Q: What does HSE06 (relaxed in HSE06) give for an O vacancy in amorphous In-Ga-Zn oxide (In:Ga:Zn = 3:1:1) (168-atom sample no. 4, Fermi level at the conduction band minimum, against ½O2) (remark: a learned potential made the glass; not checked against measurements)?
A: The formation energy of the most stable site plus percolation barrier for migration, charge +2 is 3.05 eV.

Q: What does HISS give for oxygen vacancy (V_O) in amorphous InGaZnO4 quenched at 270 K/ps (mean over samples, Fermi level at the conduction band minimum, against ½O2) (remark: a learned potential made the glass; not checked against measurements)?
A: The formation energy of the most stable site plus percolation barrier for migration, charge +2 is 4.57 eV.

Task: estimate the DFT-HSE06 result for H_i in a-In-Ga-O (In:Ga = 1:1) (180-atom sample no. 4, Fermi level at the conduction band minimum, against ½H2) (remark: a learned potential made the glass; the activation energy is too high, to judge by measurements).
Answer: formation energy of the most stable site plus percolation barrier for migration, charge +1 0.33 eV

Task: estimate the DD-PBE0 result for O vacancy in amorphous In–Ga–Zn–O with a cation ratio In:Ga:Zn of 2:1:3 (162-atom sample no. 4, Fermi level at the conduction band minimum, against ½O2) (remark: a learned potential made the glass; not checked against measurements; corrected for the glass's own relaxation).
Answer: formation energy of the most stable site plus percolation barrier for migration, charge +2 3.73 eV

Q: What does DD-PBE0 give for O vacancy in amorphous In–Ga–Zn–O with a cation ratio In:Ga:Zn of 1:1:4 (156-atom sample no. 3, Fermi level at the conduction band minimum, against ½O2) (remark: a learned potential made the glass; not checked against measurements; the highest saddle's energy is only estimated)?
A: The formation energy of the most stable site plus percolation barrier for migration, charge +2 is 4.70 eV.

Task: estimate the DFT-r2SCAN result for H_i in a-In-Ga-O (In:Ga = 2:1) (180-atom sample no. 2, Fermi level at the conduction band minimum, against ½H2) (remark: a learned potential made the glass; the activation energy is too high, to judge by measurements).
Answer: formation energy of the most stable site plus percolation barrier for migration, charge +1 0.00 eV

Task: estimate the DD-PBE0 result for an O vacancy in amorphous In-Ga-Zn oxide (In:Ga:Zn = 4:1:1) (mean over samples, Fermi level at the conduction band minimum, against ½O2) (remark: a learned potential made the glass; not checked against measurements).
Answer: formation energy of the most stable site plus percolation barrier for migration, charge +2 3.56 eV

Task: estimate the HISS result for an O vacancy in amorphous In-Ga-Zn oxide (In:Ga:Zn = 5:1:6) (mean over samples, Fermi level at the conduction band minimum, against ½O2) (remark: a learned potential made the glass; not checked against measurements).
Answer: formation energy of the most stable site plus percolation barrier for migration, charge +2 4.00 eV